Simulation summary

With DFT (PBEsol), we obtain for a (10-10) slab of w-boron nitride (4.4 Å thick film) an electron affinity of 1.4 eV. In the lab, BN (cubic, F-43m) shows an electron affinity of -0.3 eV.

With DFT (r2SCAN), we obtain for RuNiAl2 [P4/mmm] an energy of formation of -0.7 eV per atom.